Calculated properties

## hydroxylated anatase TiO2(001), with 4.7 terminal OH per nm², surface Ti atom (bonded to 5 O, and to N of the adsorbate; 1.4 Å below the adsorbate-free surface's top heavy atom) beside intact adsorbed HfCp(NMe2)3, coverage 0.78 per nm²
r2SCAN ΔSCF on r2SCAN+rVV10 geometries results
remark: its lab check passed, but had no case like this; the real surface's full reconstruction is left out; at best metastable, as a reacted form is lower; less sure for a transition metal in a compound
initial-state part of BE(Ti 2p3/2) − BE(substrate Ti 2p3/2): -0.22 eV